First-principles data

According to PBEsol + Boltzmann transport with a constant mean free path, TiSi2-type TiGe2 (relaxed using the r2SCAN functional, a the shortest axis and c the longest) (remark: the same calculation in r2SCAN missed its lab check; the mean Hall coefficient's sign depends on the scattering that is assumed) has a weak-field ordinary Hall coefficient at 295 K with the magnetic field along the a axis of 2.37 ×10⁻¹⁰ m³/C, an ordinary RH at 295 K (H ∥ b, low-field limit, negative if electron-like) of 1.80 ×10⁻¹⁰ m³/C, a low-field ordinary Hall coefficient RH at 295 K for B ∥ c of 1.23 ×10⁻¹⁰ m³/C and a 295 K ordinary Hall coeff. (low field, avg. over directions, − for electrons, + for holes) of 1.80 ×10⁻¹⁰ m³/C.

According to DFT-r2SCAN, a nitrogen interstitial defect in β-Ga2O3 [C2/m, No. 12] (charge -1, at a 3-fold site of O, Cs symmetry, local vibrational mode: the only one, mainly a stretch of O-N) has a squared amplitude of the normalised mass-weighted eigenvector on one O atom at a distance of 1.43 Å from the defect N of 0.55 and a kinetic energy distribution (KED) fraction for the N atom in the defect of 0.42.